Calculated properties

At the PET-MAD-S 1.6 (machine-learned potential) level, Cd$_{4}$ZnTe$_{5}$ (Imm2, #44) shows a shear modulus (Hill average) of 14.32 GPa, a Young's modulus (Hill average) of 38.31 GPa, a Poisson's ratio (Hill average) of 0.338, a longitudinal speed of sound in a polycrystal of 3.208 km/s, a transverse speed of sound in a polycrystal of 1.589 km/s and an elastic Debye temperature of 164.3 K.
At the PET-MAD-S 1.6 (machine-learned potential) level, Ag$_{2}$CdSiS$_{3}$Te (Cm, #8) shows a shear modulus (Hill average) of 16.29 GPa, a Young's modulus (Hill average) of 44.14 GPa, a Poisson's ratio (Hill average) of 0.355, a longitudinal speed of sound in a polycrystal of 3.805 km/s, a transverse speed of sound in a polycrystal of 1.805 km/s and an elastic Debye temperature of 209.4 K.
At the PET-OMat-S (machine-learned potential) level, Sn3Ge2Si3 (Cm) shows a shear modulus (Hill average) of 36.04 GPa, a Young's modulus (Hill average) of 88.22 GPa, a highest zone-centre vibration of the computed cell of 362.5 cm⁻¹, an energy of mixing from Ge5Si3 and Sn5Si3 in the Cm structure of 25.86 meV/atom, a Poisson's ratio (Hill average) of 0.224 and a Vickers hardness (empirical estimate) of 5.442 GPa.
According to EAM (force field), Ti$_{2}$MoCu (Fm$\bar{3}$m, #225) has a shear modulus (Hill average) of 48.90 GPa, a Young's modulus (Hill average) of 129.8 GPa, an elastic constant C11 of 157.9 GPa, an elastic constant C12 of 108.2 GPa, an elastic constant C44 of 76.75 GPa and a Poisson's ratio (Hill average) of 0.327.
According to r²SCAN, InAl$_{2}$N$_{3}$ (Cmc2$_{1}$, #36) has a shear modulus (Hill average) of 104.2 GPa, a Young's modulus (Hill average) of 263.7 GPa, a Poisson's ratio (Hill average) of 0.265, a Vickers hardness (empirical estimate) of 15.74 GPa and a longitudinal speed of sound in a polycrystal of 8.140 km/s.
According to PBEsol, BaCaW$_{2}$O$_{8}$ (I$\bar{4}$, #82) has a shear modulus (Hill average) of 26.45 GPa, a Young's modulus (Hill average) of 70.41 GPa, a highest zone-centre vibration of the computed cell of 919.5 cm⁻¹, an energy of mixing from CaWO4 and BaWO4 in the I41/a structure of 32.63 meV/atom, a Poisson's ratio (Hill average) of 0.331 and a longitudinal speed of sound in a polycrystal of 4.058 km/s.
At the MACE-MPA-0 (machine-learned potential) level, Ta$_{3}$N$_{2}$ (R$\bar{3}$c, #167) shows a shear modulus (Hill average) of 110.2 GPa, a Young's modulus (Hill average) of 294.8 GPa, an elastic constant C11 of 472.3 GPa, an elastic constant C12 of 217.4 GPa, an elastic constant C13 of 236.6 GPa and an elastic constant C33 of 411.2 GPa.
According to PBEsol, RbLiSeO4 (F-43m) has a shear modulus (Hill average) of 8.43 GPa, a Young's modulus (Hill average) of 23.49 GPa, an elastic constant C11 of 39.44 GPa, an elastic constant C12 of 35.05 GPa and an elastic constant C44 of 18.86 GPa.
At the LDA level, CaAgSb (P6$_{3}$mc, #186) shows a shear modulus (Hill average) of 36.01 GPa, a Young's modulus (Hill average) of 91.47 GPa, an elastic constant C11 of 126.5 GPa, an elastic constant C12 of 67.93 GPa, an elastic constant C13 of 33.44 GPa and an elastic constant C33 of 92.91 GPa.
At the PET-OMAD-S (machine-learned potential) level, RbLiSe (P4/nmm, #129) shows a shear modulus (Hill average) of 14.48 GPa, a Young's modulus (Hill average) of 35.88 GPa, an elastic constant C11 of 46.50 GPa, an elastic constant C12 of 10.85 GPa, an elastic constant C13 of 14.60 GPa and an elastic constant C33 of 33.88 GPa.
According to PBEsol, CdZn$_{3}$O$_{4}$ (P$\bar{4}$m2, #115) has a shear modulus (Hill average) of 30.80 GPa, a Young's modulus (Hill average) of 85.82 GPa, an elastic constant C11 of 192.4 GPa, an elastic constant C12 of 82.02 GPa and an elastic constant C13 of 124.2 GPa.
According to Stillinger-Weber (force field), Hg4SeTe3 (Amm2) has a shear modulus (Hill average) of 15.22 GPa, a Young's modulus (Hill average) of 40.96 GPa, a Poisson's ratio (Hill average) of 0.346, a longitudinal speed of sound in a polycrystal of 2.819 km/s, a transverse speed of sound in a polycrystal of 1.368 km/s and an elastic Debye temperature of 143.7 K.